{"formula": "NiCo2Fe", "sg": "Fm-3m, no. 225", "xc": "r2SCAN", "bulk modulus [GPa]": 203}
{"formula": "BaY2Te4", "sg": "Cm", "xc": "r2SCAN+rVV10", "bulk modulus [GPa]": 32}
{"formula": "CuFeSc2O5", "sg": "P63/mmc", "xc": "r2SCAN+U", "bulk modulus [GPa]": 173}
{"formula": "ordered Mg0.75Hg0.25O", "sg": "Pmn21, no. 31", "xc": "r2SCAN", "bulk modulus [GPa]": 117}
{"formula": "low-temperature Pb3O4", "xc": "r2SCAN+rVV10", "bulk modulus [GPa]": 38}
{"formula": "Fe2NbTi", "sg": "Fm-3m, no. 225", "xc": "PBEsol", "bulk modulus [GPa]": 212}
{"formula": "VRh2Ir", "sg": "Cmcm", "xc": "r2SCAN", "bulk modulus [GPa]": 301}
{"formula": "Co3Ni3C", "sg": "P31m", "xc": "PBEsol", "bulk modulus [GPa]": 231}
{"formula": "CuB2O4", "sg": "Pc", "xc": "r2SCAN+U", "bulk modulus [GPa]": 193}
{"formula": "Tm2Cr2O7", "sg": "Cm", "xc": "r2SCAN+U", "bulk modulus [GPa]": 142}
{"formula": "ScTi3Mn8", "sg": "R3m", "xc": "r2SCAN", "bulk modulus [GPa]": 37}
{"formula": "V2Fe4CdO12", "sg": "P1, no. 1", "xc": "r2SCAN+U", "bulk modulus [GPa]": 101}
{"formula": "Zr2TiO6", "sg": "C2/c", "xc": "r2SCAN", "bulk modulus [GPa]": 189}
{"formula": "BaGe2As2", "sg": "P42mc, no. 105", "xc": "r2SCAN", "bulk modulus [GPa]": 49}
{"formula": "CuFe", "sg": "P4/mmm, no. 123", "xc": "r2SCAN", "bulk modulus [GPa]": 163}
{"formula": "Zr2FeN", "sg": "P21/m", "xc": "r2SCAN", "bulk modulus [GPa]": 143}
{"formula": "Al3MnCa2", "sg": "C2, no. 5", "xc": "r2SCAN", "bulk modulus [GPa]": 56}
{"formula": "In2ZnS4", "sg": "I-4, no. 82", "xc": "r2SCAN", "bulk modulus [GPa]": 39}
{"formula": "Al2CuO4", "sg": "P42/mcm, no. 132", "xc": "r2SCAN+U+rVV10", "bulk modulus [GPa]": 136}
{"formula": "V7LiAs8", "sg": "C2/m, no. 12", "xc": "r2SCAN", "bulk modulus [GPa]": 99}
{"formula": "OsTaC", "sg": "P3, no. 143", "xc": "PBEsol", "bulk modulus [GPa]": 341}
{"formula": "SnPa", "sg": "Fm-3m, no. 225", "case": "NSP calculation", "xc": "r2SCAN+rVV10", "bulk modulus [GPa]": 91}
{"formula": "Mn4Ir2Pd4Si", "sg": "I4mm", "xc": "r2SCAN", "bulk modulus [GPa]": 167}
{"formula": "Ti6CN2", "sg": "P42/mnm, no. 136", "xc": "r2SCAN", "bulk modulus [GPa]": 209}